Calculated properties

We ran DFT (r2SCAN) on WCo₄Al₅ (space group No. 123) and found that its spin polarization near E_F is 30.85 %, its Voigt–Reuss–Hill shear modulus is 113.0 GPa, its polycrystalline Young's modulus (Hill) is 283.4 GPa, its c11 is 347.1 GPa, its c12 is 97.55 GPa and its c13 is 146.4 GPa.

When TiCuAgF₈ (space group No. 156) (P = 8 GPa) is calculated with DFT (r2SCAN), the spin polarization near E_F is -53.62 %.

We ran r2SCAN+rVV10 on MnZnCd₂In₃ (space group No. 12) and found that its spin polarization near E_F is -10.09 % and its maximum atom-resolved spin moment is 4.063 μB.

We ran DFT (r2SCAN) on La₃MnSb₅ (space group No. 193) (keeping the La₃TiSb₅ lattice) and found that its spin polarization near E_F is 29.48 % and its maximum atom-resolved spin moment is 3.791 μB.

When CuZrF₆ (space group No. 148) is calculated with mBEEF, the spin polarization near E_F is -100 % and the maximum atom-resolved spin moment is 0.812 μB.

When FePdS2 (space group P-6m2) (at 16 GPa) is calculated with DFT (r2SCAN) (remark: doubtful), the spin polarization near E_F is 25.97 %, the maximum atom-resolved spin moment is 2.243 μB and the M_orb for the most magnetic atomic species is 0.029 μB.

We ran DFT (r2SCAN) on Cr₃Fe (space group No. 63) (-2.4% biaxial strain in (001), no Poisson relaxation) (remark: doubtful) and found that its spin polarization near E_F is 67.03 %, its maximum atom-resolved spin moment is 1.958 μB, its elastic strain energy is 84.19 meV atom⁻¹ and its direction-averaged in-plane stress σ_ip (positive for tension) is -24.61 GPa.

When PtCo₂Ni₂Al₅ (space group No. 160) is calculated with DFT (r2SCAN) (remark: doubtful), the spin polarization near E_F is -1.04 % and the maximum atom-resolved spin moment is 1.267 μB.

When CoPt₇ (space group No. 225) (under biaxial strain of +1% in the (001) plane) is calculated with HISS, the spin polarization near E_F is -33.16 % and the maximum atom-resolved spin moment is 2.558 μB.

When Sc₃CoCu₂ (space group No. 123) is calculated with MGGAC (remark: doubtful), the spin polarization near E_F is 12.83 %.

When CaCo₂Ge₂ (space group No. 139) (keeping the CaCo₂Sn₂ lattice) is calculated with DFT (r2SCAN), the spin polarization near E_F is -14.21 % and the maximum atom-resolved spin moment is 0.774 μB.

We ran DFT-PBEsol on BaMoF₆ (space group No. 148) (+1.12% [11-20]/[0001] shear strain) and found that its spin polarization near E_F is 100 %, its maximum atom-resolved spin moment is 1.676 μB, its elastic strain energy is 0.181 meV atom⁻¹ and its shear stress is 0.306 GPa.

We ran DFT-PBEsol on K₃NiO₂ (space group No. 136) (under biaxial strain of -2% in the (110) plane) and found that its spin polarization near E_F is -98.10 %, its maximum atom-resolved spin moment is 0.754 μB, its elastic strain energy is 4.225 meV atom⁻¹ and its direction-averaged in-plane stress σ_ip (positive for tension) is -1.585 GPa.

When Pd₂Co₃Pt₂Ni (space group No. 119) is calculated with BEEF-vdW, the spin polarization near E_F is -70.28 % and the maximum atom-resolved spin moment is 1.928 μB.

When ScTi₄Mg₅ (space group No. 123) is calculated with DFT-PBEsol, the spin polarization near E_F is -5.60 %.

When Ti3Co2Cu2 (space group I4/mmm) (at 3 GPa) is calculated with DFT-PBEsol, the spin polarization near E_F is -28.45 % and the maximum atom-resolved spin moment is 0.407 μB.

We ran DFT (LDA) on Sr2HfNiO6 (space group P4/mmm) (-1.5% biaxial strain in the (110) plane) and found that its spin polarization near E_F is -12.76 % and its maximum atom-resolved spin moment is 0.088 μB.

When SmS2 (space group P4/nmm) is calculated with HSE06+D3(BJ) (remark: doubtful: differences from other cells or methods may come from unequal k-meshes, smearings or other settings), the spin polarization near E_F is 78.20 %.

We ran optB88-vdW on FeNb2TeS5 (space group Cm) (remark: doubtful) and found that its spin polarization near E_F is -56.35 %.

When BaFe₂SnO₆ (space group No. 123) is calculated with MS-PBEl, the spin polarization near E_F is 10.38 % and the maximum atom-resolved spin moment is 3.203 μB.

When KNp₂S₆ (space group No. 71) is calculated with DFT (r2SCAN), the spin polarization near E_F is 100 % and the maximum atom-resolved spin moment is 3.301 μB.

When EuCa₆ (space group No. 148) (under biaxial strain of +2.4% in the (0001) plane) is calculated with hybrid DFT (HSE06), the spin polarization near E_F is 11.63 % and the maximum atom-resolved spin moment is 7.319 μB.

When CeSeF (space group No. 129) (keeping the CeSF lattice) is calculated with DFT-PBEsol, the spin polarization near E_F is 94.90 % and the maximum atom-resolved spin moment is 0.852 μB.

We ran DFT-PBEsol on RhPd₃ (space group No. 59) and found that its spin polarization near E_F is -9.01 % and its maximum atom-resolved spin moment is 0.962 μB.